trigonal Ge3Si (P3m1, #156) by GGA-PBEsol -> a-axis lattice constant 3.963 Å, c-axis lattice parameter 13.03 Å
chalcopyrite ZnGeAs2 (I-42d), Cd substituting for Zn, 1 in 8 by SevenNet-l3i5 (machine-learned potential) -> ΔE_sub 0.4 eV
orthorhombic CuTaO3 (Cmcm, #63) by GGA-PBE -> a-axis lattice constant 8.041 Å, cell length b 7.530 Å, c-axis lattice parameter 5.502 Å
trigonal La3ScGa2Te9 (P31m, #157) by PBE+D3(BJ) -> mass density 5.419 g/cm3, avg. NN distance rNN 2.837 Å, a-axis lattice constant 7.736 Å, c-axis lattice parameter 10.34 Å, Sc–neighbour distance averaged over the 4 closest atoms 2.844 Å, Ga–neighbour distance averaged over the 4 closest atoms 2.690 Å
orthorhombic tridymite (SiO2) (C2221), (110) surface, 4.4 Å film by r²SCAN -> ionisation energy 8.8 eV; vs observed: SiO2 (amorphous): ionisation energy = 9.4 eV
monoclinic MgHg2 (001) surface (C2/m, #12), 20.3 Å film by MACE-MPA-0 (machine-learned potential) (remark: doubtful: the cells may differ in a second way, such as a distortion that only some of them made, so their differences needn't come from the stated change) -> specific surface energy 0.4 J/m²
orthorhombic hafnium zirconate (HfZrO4) (Pmmn, #59), (010) surface, 7.2 Å film by GGA-PBEsol -> EA 2.4 eV
hcp copper (0001) surface, 12.5 Å film by GGA-PBE (remark: doubtful: it includes the strain energy of another functional's geometry) -> specific surface energy 1.3 J/m²; vs observed: Cu (Fm-3m): mean surface energy = 1.72 J/m² (at melting point)
IrNiCuAl3 (P4mm), (110) surface, 8.4 Å film by r²SCAN -> E_vac − EF 4.9 eV
trigonal HfZr2CN2 (P3m1, #156), neutral hafnium-site vacancy, 24-atom cell, from the pure elements by LAK (remark: doubtful: it includes the strain energy of another functional's geometry) -> E_f 4.4 eV
monoclinic Mg4ZnO5 (C2/m, #12), lithium on the magnesium site (site 2 of 2), 12.5% Li by GGA-PBE -> computed maximum gap around the Fermi energy 3.825 eV, computed HOMO-LUMO gap 0.000 eV
BaPbS2O8 (Pmc21), neutral Pb-on-S antisite (site 1 of 2), 24-atom cell by GGA-PBE (remark: doubtful: the cell, or its vacuum, may be too small for this result) -> mean outward NN displacement Δr around the defect 0.578 Å, largest atomic shift in the host crystal 0.865 Å
orthorhombic iron diselenide by HSEsol (remark: doubtful: the step to a band edge, which was taken from another method's bands, may not hold here) -> computed Eg 1.6 eV; vs observed: band gap = 0.9 eV
ReNi2In (Fm-3m) by GGA-PBE -> a-axis lattice constant 6.094 Å, mass density 12.28 g/cm3, avg. NN distance rNN 2.639 Å, Re–neighbour distance averaged over the 8 closest atoms 2.639 Å
tin(IV) sulfide (SnS2), chlorine on the sulfur site in a sheet, 1 in 24 by r²SCAN -> E_vac − EF 5.2 eV
Ga4AlAs5 (I-4), (100) surface, 4.5 Å film by GGA-PBEsol -> avg. NN distance rNN 2.472 Å, extent of the slab's atomic coordinates along the surface normal 3.890 Å, minimum nearest-neighbour distance 2.426 Å
tetragonal CaZn2Ge2 (100) surface (P4/nmm, #129), 6.3 Å film by PBE+D3(BJ) -> E_vac − EF 4.1 eV
rhombohedral K2TaNbO6 (R3m, #160) by MACE-MPA-0+D3(BJ) (machine-learned potential) -> average volume per atom 13 Å³/atom
LiCl (Immm), Se substituting for Cl, under +1.5% of biaxial strain in the (110) plane, 1 in 27 by GGA-PBEsol -> total spin magnetic moment of the cell 1 Bohr magnetons, highest spin magnetic moment among all atomic sites 0.327 Bohr magnetons
orthorhombic In2Ga2AlP5 (Imm2, #44) by PET-OMat-S (machine-learned potential) (remark: without LO-TO splitting) -> top zone-centre optical mode 426 cm⁻¹
K, (110) film, about 11 Å thick, with Cs for the outermost K by PBEsol+D3 -> mean density of states in a window of roughly ±0.2 eV centred on EF 1.145 states/eV per atom
trigonal Bi3TeSe2 (P3m1, #156), neutral antisite selenium on the bismuth sublattice (site 6 of 6), 36-atom cell, from the pure elements by r2SCAN+D4 (remark: doubtful: it includes the strain energy of another functional's geometry) -> E_f 2.0 eV
B3 beryllium sulphide by GGA-PBE -> max. Γ phonon freq. (computed cell) 650.1 cm⁻¹
monoclinic Pt3Se4Te2 (100) surface (C2/m, #12), 10.1 Å film by GGA-PBE -> specific surface energy 0.6 J/m²
tetragonal Y2ScInN4 (I-4m2, #119), silicon on the nitrogen site (next to 1 In, 2 Sc and 3 Y), 1 in 16 by r2SCAN0 -> computed maximum gap around the Fermi energy 0.558 eV, computed HOMO-LUMO gap 0.000 eV
tetragonal Zn3S2Se (I-4m2, #119), neutral selenium-site vacancy, under -1.5% of biaxial strain in the (001) plane, 30-atom cell, from the pure elements by LDA (remark: doubtful: it includes the strain energy of another functional's geometry) -> E_f 3.5 eV
orthorhombic V4Co2Ni2SiGe3 (Fmm2, #42) by r²SCAN -> net magnetization 0.2 μB per atom
Sn3SiS8, sheet by GGA-PBEsol -> computed maximum gap around the Fermi energy 1.152 eV, computed HOMO-LUMO gap 1.152 eV
Sc2InN3 (Immm) by r²SCAN -> computed maximum gap around the Fermi energy 1.552 eV, computed HOMO-LUMO gap 1.552 eV
tetragonal Cd2HgZnTe4 (I-4, #82), gallium on the mercury site, 1 in 4 by PBE+D3(BJ) -> ΔE_sub 0.3 eV
rhombohedral SiGe (11-20) surface (R-3m, #166), 7.9 Å film, hydrogen-capped by HSE -> computed Eg 1.8 eV; vs observed: Si0.5Ge0.5 (alloy, amorphous): optical gap = 1.43 eV (film, hydrogenated a-Si,Ge:H, about 50 at.% Ge, magnetron sputtered, Tauc plot)
trigonal AgCuAl3 (11-20) surface (P3m1, #156), 6.3 Å film by MACE-MPA-0 (machine-learned potential) -> specific surface energy 0.8 J/m²